Simulation summary

Compound & Symmetry & Case & Theory & Volume per atom [Å³ per atom] \\
\hline
In$_2$TeSe & #69 & (010)-plane biaxial strain: -1.5% & MACE-MPA-0 (machine-learned potential) & 31.5 \\
ZnHgAs$_2$P$_2$ & #1 & C2-ordered, unlike-pair fraction 67% & PET-MAD-S 1.6 (machine-learned potential) & 22.4 \\